formula, symmetry, theory, remark, average volume per atom [A^3/atom]
Sb3As4P, R3m, MACE-MPA-0 (machine-learned potential), doubtful: it relaxed to a cell whose proportions differ from the given one's by over 8%, 26.0